Simulation summary

Ce-alloyed polar Pca2₁ Hf0.5Zr0.5O2 with Ce on 18.8% of cation sites, stress-free boundary conditions, one quasirandom Hf13Zr13Ce6O64 simulation cell, whole-cell polarization switching that swaps polar and spacer layers | PBEsol (remark: the same calculation in r2SCAN+rVV10 missed its lab check; real films switch at far lower fields) | intrinsic coercive field from max. dE/dP along the path, forward switching: 6.1 MV/cm | theoretical intrinsic coercivity from the steepest slope of the polarization-reversal path, backward: 6.5 MV/cm